DFT results

With RPBE//rev-vdW-DF2, we obtain for cyclo[CCCH₂CH₂CH(O)CHCH₂CH₂]* on Ir(211) (remark: the same calculation in rev-vdW-DF2 missed its lab check) a ΔEf (vs. H₂O(g), CH₄(g), H₂(g)) of 9.16 eV.